α-cristobalite SiO2(101) with 4.9 single silanols per nm², band of the antisymmetric deformation of CH3 bonded to Si (6 modes per cell) at the reacting site before the step O-SiMe3* + Sn(NMe2)4 → O-Sn(NMe2)3* + SiMe3(NMe2) (earlier: SiMe3(NMe2) binds at O-H and loses NMe2 as HNMe2), 1.6 nm² cell / r2SCAN+rVV10 (remark: not checked against measurements) / per-cell infrared absorption intensity for light polarized normal to the surface 9.5 km/mol